Calculations on the initial uptake of Mo(C6H6)2 after the inhibitor (dimethylamino)trimethylsilane (100 Pa; a layer with a one-molecule gap in each cell wherever it stays) on bare Mo(110) vs. a-SiO₂ (4.1 OH/nm²) (precursor supplied at 10 Pa) with transition-state theory on optB88-vdW//r²SCAN+rVV10 (no better than guessing on published processes) (remark: r2SCAN+rVV10 missed its lab check on sticking probabilities; first steps on ideal surfaces, not a film's selectivity; one patch of a glass that a learned potential made; the slab has a lower form; this approach missed its lab check on selectivity; uptake on Mo(110) may be too high; uptake on SiO2 is rough) yield a base-10 logarithm of the uptake rate on Mo(110) relative to SiO₂ at 150 °C of 18.2.